[r2SCAN+rVV10] Ru(0001) (clean), band of the antisymmetric C-H stretch of CH3 bonded to Ru and Si (2 modes per cell) at the reacting site before the step SiMe3* → SiMe2* + Me* (earlier: SiMe3(NMe2) dissociates at its bond to NMe2), lateral cell size 1.0 nm²: mean length of the stretching bonds = 1.094 Å, Cartesian force constant between the bond's two atoms (along the bond) = 30.2 eV/Å²
[DFT-PBEsol] hydroxylated monoclinic HfO2(-111) slab carrying 2.3 bridging and 2.3 terminal OH groups per square nanometer, band of the Hf-O stretch of OH bonded to two Hf (mixed with the bend of OH bonded to two Hf; the higher in wavenumber of 2 such; one mode per cell) at the reacting site before the step O-H* + O-HfCl3* → (O)2HfCl2* + HCl (earlier: HfCl4 binds at O-H and loses Cl as HCl), lateral cell size 1.3 nm²: mean length of the stretching bonds = 2.046 Å
[DFT-PBEsol] α-cristobalite SiO2(101) with 4.9 single silanols per nm², band of the antisymmetric Hf-O stretch of O bonded to C and Hf (one mode per cell) at the reacting site after the step O-H* + Hf(OEt)4 → O-Hf(OEt)3* + EtOH, 1.6 nm² cell (remark: the product may have lower forms): mean length of the stretching bonds = 1.921 Å
[rev-vdW-DF2] Si(110) surface with all other sites capped by H, band of the Si-Cl stretch of Cl bonded to Si (one mode per cell) at the reacting site before the step Cl* + H* → HCl(g) (at two bonded surface atoms (Si-Cl and Ge-H)), lateral cell size 1.3 nm²: mean length of the stretching bonds = 2.107 Å
[DFT-PBEsol] p(2×2)-O on Ir(111) at a quarter monolayer in fcc hollows, band of the symmetric Ir-O stretch of OH bonded to two Ir (one mode per cell) at the reacting site after the step RuCp2 → C10H9Ru* + H* (RuCp2 dissociates at a C-H bond of a ring), lateral cell size 1.0 nm² (remark: the product may have lower forms): mean length of the stretching bonds = 2.124 Å
[DFT-PBEsol] amorphous Si3N4 with 4.3 NH2 and 4.3 NH per nm², band of the antisymmetric N-C stretch of CH3 bonded to N (mixed with the rock of CH3 bonded to N; the lower in wavenumber of 2 such; one mode per cell) at the reacting site after the step N-H* + Hf(NMe2)4 → N-Hf(NMe2)3* + HNMe2, 1.2 nm² cell (remark: one small patch, and a learned potential made the glass; the product may have lower forms): mean length of the stretching bonds = 1.474 Å
[DFT-PBEsol] Si0.5Ge0.5(100), with OH on each dimer's Si and H on its Ge, on alternate sides of the row, band of the antisymmetric C-H stretch of CH3 bonded to Si (6 modes per cell) at the reacting site after the step O-H* + SiMe3(NMe2) → O-SiMe3* + HNMe2, 1.2 nm² cell (remark: one random arrangement of the alloy; the product may have lower forms): mean length of the stretching bonds = 1.104 Å
[r2SCAN+rVV10] bare Rh(111), band of the Rh-N stretch of NH2 bonded to N and Rh (mixed with the skeletal bend at NH bonded to N and two Rh; one mode per cell) at the reacting site after the step N2H4 → NHNH2* + H* (N2H4 dissociates at a bond to H), 1.0 nm² cell (remark: the product may have lower forms): mean length of the stretching bonds = 2.116 Å, Cartesian force constant between the bond's two atoms (along the bond) = 5.2 eV/Å², share of the named motion in the band = 48 %
[DFT-PBEsol] OH-terminated amorphous InGaZnO4 (6.9 OH nm⁻²), band of the Ga-O stretch of OH bonded to Ga (one mode per cell) at the reacting site before the step O-H* + O-SiH2(NEt2)* → (O)2SiH2* + HNEt2 (earlier: SiH2(NEt2)2 binds at O-H and loses NEt2 as HNEt2), lateral cell size 1.2 nm² (remark: one small patch, and a learned potential made the glass): mean length of the stretching bonds = 1.832 Å
[DFT-PBEsol] Mo(110), with half a layer of O in threefold hollows (2×1), band of the Si-O stretch of O bonded to three Mo and Si (mixed with the symmetric Mo-O stretch of O bonded to three Mo and Si; one mode per cell) at the reacting site after the step SiMe3(NMe2) → SiMe3* + NMe2*, 1.1 nm² cell (remark: the product may have lower forms): mean length of the stretching bonds = 1.727 Å